Task: estimate the r²SCAN result for GeO4Ti (space group Cmmm).
Answer: compression modulus 240 GPa

Q: What does PET-MAD-S 1.6+D3(BJ) (machine-learned potential) give for KLi3S4Ti (space group P-43m)?
A: The compression modulus is 27 GPa.

Task: estimate the PET-OMAD-S (machine-learned potential) result for As2BaCaSr (space group Cmc2_1).
Answer: compression modulus 31 GPa

Task: estimate the rev-vdW-DF2 result for AuPd2V (space group P4/mmm).
Answer: compression modulus 184 GPa